First-principles data

Q: What does DFT (PBEsol) give for B2 CuPd (at 5 GPa)?
A: The mean magnitude of the group velocity on the Fermi surface is 3.740 10⁵ m/s, the direction-averaged ωp is 6.098 eV and the orientationally averaged ρλ figure of merit is 8.302 10⁻¹⁶ Ω m².

Task: estimate the DFT (PBE) result for hcp elemental silver (No. 194) (remark: doubtful).
Answer: mean magnitude of the group velocity on the Fermi surface 13.39 10⁵ m/s

Q: What does DFT (PBE) give for L12 Pt3Y (No. 221)?
A: The mean magnitude of the group velocity on the Fermi surface is 3.900 10⁵ m/s.

Q: What does RPBE+SOC give for L12 ZrAl3 (Pm-3m) (remark: doubtful)?
A: The mean magnitude of the group velocity on the Fermi surface is 7.148 10⁵ m/s.

Q: What does r2SCAN meta-GGA give for Cu2MoTi (No. 187) (remark: doubtful)?
A: The mean magnitude of the group velocity on the Fermi surface is 3.105 10⁵ m/s.

Task: estimate the LDA+SOC result for GeNi3 (No. 221) (on the lattice of Ni3Sn).
Answer: mean magnitude of the group velocity on the Fermi surface 1.261 10⁵ m/s and largest single-site spin moment (m_max) 0.000 μB

Q: What does DFT-LDA give for NaSn (No. 123) (on the lattice of NaBi)?
A: The mean magnitude of the group velocity on the Fermi surface is 9.893 10⁵ m/s.

Task: estimate the DFT-LDA result for L12 AuCu3 (No. 221) (at 8 GPa) (remark: doubtful).
Answer: mean magnitude of the group velocity on the Fermi surface 8.454 10⁵ m/s

Task: estimate the revPBE+D3(BJ) result for hcp zinc metal (remark: doubtful).
Answer: mean magnitude of the group velocity on the Fermi surface 14.29 10⁵ m/s

Task: estimate the r²SCAN+rVV10 result for epsilon-titanium dihydride (No. 139) (at 3 GPa) (remark: doubtful).
Answer: mean magnitude of the group velocity on the Fermi surface 2.878 10⁵ m/s

Q: What does WC give for alpha-ditantalum carbide (-3.6% biaxial strain in the (0001) plane) (remark: doubtful)?
A: The mean magnitude of the group velocity on the Fermi surface is 3.895 10⁵ m/s.

Q: What does DFT (PBEsol) give for Al2Sn (No. 225) (on the lattice of Mg2Sn)?
A: The mean magnitude of the group velocity on the Fermi surface is 7.956 10⁵ m/s.

Q: What does DFT (PBEsol) give for hexagonal close-packed titanium (-3.6% biaxial strain in the (0001) plane, other dimensions held) (remark: doubtful)?
A: The mean magnitude of the group velocity on the Fermi surface is 2.636 10⁵ m/s.

Task: estimate the WC result for CsCl-type RuZr (-3% biaxial strain in the (001) plane) (remark: doubtful).
Answer: mean magnitude of the group velocity on the Fermi surface 6.106 10⁵ m/s

Task: estimate the WC result for AlPt (No. 221) (on the lattice of ScPt) (remark: doubtful).
Answer: mean magnitude of the group velocity on the Fermi surface 9.677 10⁵ m/s

Q: What does r2SCAN meta-GGA give for C2SiTa (No. 187) (remark: doubtful)?
A: The mean magnitude of the group velocity on the Fermi surface is 5.597 10⁵ m/s.

Task: estimate the DFT (PBEsol) result for copper dialuminide (No. 164) (remark: doubtful).
Answer: mean magnitude of the group velocity on the Fermi surface 9.287 10⁵ m/s

Task: estimate the r2SCAN meta-GGA result for Al3Rh (No. 221) (remark: doubtful).
Answer: mean magnitude of the group velocity on the Fermi surface 6.133 10⁵ m/s

Task: estimate the r²SCAN+D3(BJ) result for alpha-calcium metal (at 1.5 GPa).
Answer: mean magnitude of the group velocity on the Fermi surface 4.186 10⁵ m/s

Task: estimate the DFT-LDA result for alpha-NiS (P63/mmc) (-1.6% uniaxial strain along [1-100]) (remark: doubtful).
Answer: mean magnitude of the group velocity on the Fermi surface 3.514 10⁵ m/s

Task: estimate the DFT (PBE) result for B2 OsTi (No. 221) (remark: doubtful).
Answer: mean magnitude of the group velocity on the Fermi surface 6.354 10⁵ m/s

Q: What does DFT (PBE) give for barium monogermanide (No. 63) (remark: doubtful)?
A: The mean magnitude of the group velocity on the Fermi surface is 3.962 10⁵ m/s.

Q: What does PBE+SOC give for AgAl (P-3m1)?
A: The mean magnitude of the group velocity on the Fermi surface is 8.603 10⁵ m/s.

Q: What does DFT (PBEsol) give for AuSn3 (Pm-3m)?
A: The mean magnitude of the group velocity on the Fermi surface is 9.414 10⁵ m/s, the Hill shear modulus is 8.02 GPa, the VRH-averaged elastic modulus E is 23.19 GPa, the C11 is 74.56 GPa, the C12 is 69.40 GPa and the C44 is 16.32 GPa.